Calculated properties

At the r2SCAN meta-GGA level, wurtzite CdSe, space group P6₃mc (No. 186), doped with Al at 1.39% of the Cd sites (2.4×10^20 cm^-3) (periodically arranged neutral impurities, cell dimensions from r2SCAN+rVV10 for the undoped crystal, no spin-orbit interaction) (remark: not checked against measurements) shows a doping-induced shift of the lowest sublevel of the split valence band edge of -0.265 eV, a spectral weight of the lowest sublevel of the split valence band edge of 9 %, a shift caused by doping in the second lowest of the levels split from the top of the valence band of -0.004 eV and a spectral weight (SW) of the second lowest of the levels split from the top of the valence band of 89 %.